* bcc Mo symmetric tilt Σ9 (114)/[1-10] GB with Ti solute, 1 solute atom per 0.84 nm²: r2SCAN (remark: this method missed its lab check) impurity segregation energy from substitutional solution in bulk molybdenum, energetically most favourable site (negative if bound) -0.26 eV
* interfacial Cu in the Mo(110)/N-TiN(111) coincidence interface (N-terminated TiN), 0.98 nm² of interface per solute atom, surface cell ratio 14:13, relative rotation 0.8°, residual TiN strain 0.2% / -2.7%: RPBE (remark: not checked against measurements; an idealized interface, with no sites tried inside the TiN) impurity segregation energy from substitutional solution in bulk molybdenum, energetically most favourable site (negative if bound) -0.32 eV